Computed values

HSE06 hybrid DFT run on TiAu₂Zn₂ (space group Cmcm, orthorhombic) (remark: doubtful: it includes the strain energy of another functional's geometry) finished: formation energy = -0.28 eV/atom
DFT (PBEsol) run on Zr₃Pt₂AuAl₃ (space group P-62m, hexagonal) finished: formation energy = -0.90 eV/atom